[r2SCAN+U+rVV10] orthorhombic MoCl2 (space group #64): hole mass (along a) = 5.5 m_e, hole mass (along c) = 8.1 m_e, hole mass (along b) = 14 m_e
[r2SCAN+U+rVV10] CsTlFe2Cl8 (space group C2/m): hole mass (at 17° from [101]) = 3.4 m_e, hole mass (along b) = 8.7 m_e, hole mass (at 12° from [10−1]) = 16 m_e
[r2SCAN+U] orthorhombic CrSn2F11 (space group #45): hole mass (along b) = 21 m_e, hole mass (along c) = 30 m_e, hole mass (along a) = 33 m_e
[r²SCAN] tetragonal LaVO4 (space group #141): hole mass (in the ab plane) = 2.1 m_e, hole mass (along c) = 3.5 m_e